First-principles data

Task: estimate the r2SCAN+rVV10 result for (dimethylamino)trimethylsilane adsorbed on α-cristobalite SiO2(101) with 4.9 Cl per nm² (1.63 nm² cell).
Answer: minimum N(molecule)–Cl(surface) distance 3.20 Å and Bader charge of the adsorbate 0.01 e

Q: What does r2SCAN give for an O atom (bonded to 1 In, 1 Ga and 1 Zn; 3.19 Å from the defect) at an O vacancy (charge 0; the missing O was bonded to 1 Ga and 2 Zn; nearest metals Ga at 1.6 Å, Zn at 1.7 Å, Zn at 2.1 Å, Zn at 2.9 Å and Ga at 3.0 Å) in low-density a-InGaZnO4 model with ρ = 5.24 g·cm⁻³ (remark: such values missed their lab check; a learned potential made the glass; includes a lasting rearrangement of the glass)?
A: The ¹⁷O quadrupole coupling C_Q (eQV_zz/h) is 4.00 MHz and the asymmetry parameter η of the electric field gradient tensor is 0.51.

Q: What does r2SCAN on HSE06 geometries give for a hafnium vacancy (VHf) in ferroelectric orthorhombic hafnium oxide (charge -3, spin 1/2, about C1 symmetry, nucleus: Hf with 7 O at 2.02 to 2.24 Å, 2.11 Å from the atom with the most spin) (remark: this charge is never the stable one; the electron may be partly the host's own)?
A: The spin-up minus spin-down electron count in the atom's Voronoi cell is -0.011 electrons.

Task: estimate the rev-vdW-DF2 result for Ru(10-11) with adsorbed CH2C(CH2)CHO.
Answer: q_ads (Bader) -0.91 e, ΔΦ_ads at an area of 0.93 nm² per adsorbate -0.58 eV and wavenumber of the stiffest harmonic adsorbate mode 3056 cm⁻¹

Q: What does r2SCAN+rVV10 give for the reaction SnH4(g) → SnH3* + H* (dissociative adsorption) at two neighbouring atoms of a step's edge (bare Si and bare Si) on otherwise H-covered Si(001)-2×1 with unrebonded SB steps (4.73 nm² cell) (remark: its electronic state is in doubt)?
A: The zero-point energy correction to the activation energy from the adsorbed state is -0.04 eV and the ZPE correction to the apparent activation barrier, measured from the separated reactants is -0.02 eV.